Simulation summary

* SrPbCu₂P₂ (P3̄m1, no. 164), at the lattice parameters of SrPbCu₂As₂: HSE06 hybrid DFT (remark: without LO-TO splitting) highest optical phonon frequency at Γ 205 cm⁻¹